First-principles data

- monoclinic Sn5Ge5Si2 (Pm), substitutional Bi impurity at the Ge site (next to 1 Ge and 3 Sn), 1 in 10: PBEsol density of states within about 0.4 eV of the Fermi level 0.175 states/eV per atom